Formula	Space group	System	Method	Remark	Result
Ti₂NbGe₃	P6̄m2	-	MACE-MPA-0 (machine-learned potential)	-	formation energy -0.37 eV/atom
Tl₃Ga₃SeS₂Te₃	P1	at a pressure of 2 GPa	PET-OMAD-S+D3(BJ) (machine-learned potential)	-	lowest optical phonon at the zone centre (negative if imaginary) 25.26 cm⁻¹
Ca₃Zn₃S₅Se	P3m1	-	B1WC	-	calculated smallest direct gap 2.634 eV
GaIn₄As₃Sb₂	R3m	-	HSE06	-	formation energy -0.30 eV/atom
BaYPt₂	P4/mmm	-	HSE06	-	elastic constant C13 39.19 GPa; elastic constant C33 132.6 GPa; elastic constant C44 18.50 GPa; Poisson's ratio (Hill average) 0.324; longitudinal speed of sound in a polycrystal 3.152 km/s; transverse speed of sound in a polycrystal 1.609 km/s
Sr₃Bi₂Se₆	R3̄m	-	HISS	-	calculated smallest direct gap 1.457 eV
InAsO₄	I4₁/a	in the BiAsO₄ lattice	HSE06	-	lowest optical phonon at the zone centre (negative if imaginary) -66.07 cm⁻¹
W₃Mo₃SnGe	R3	-	PET-MAD-S 1.6 (machine-learned potential)	-	elastic constant C44 138.9 GPa; Poisson's ratio (Hill average) 0.266; longitudinal speed of sound in a polycrystal 5.341 km/s; transverse speed of sound in a polycrystal 3.016 km/s; elastic Debye temperature 397.3 K
CaZrTi₂O₇	C2	-	SOGGA	-	mean electron effective mass 2.47 m_e
Ga₃AlSb₃As	Pm	-	r2SCAN	-	highest zone-centre vibration of the computed cell 333.7 cm⁻¹; energy of mixing from Ga3AlSb4 and Ga3AlAs4 in the Amm2 structure 28.37 meV/atom
RaCd₂Bi₂	P3̄m1	-	PET-MAD-S 1.6 (machine-learned potential)	without LO-TO splitting	highest zone-center phonon frequency 114 cm-1
MgTe	Fm3̄m	+1.5% equibiaxial strain in (111)	LAK	-	energy relative to the unstrained cell 4.048 meV/atom; mean in-plane stress, positive in tension 1.528 GPa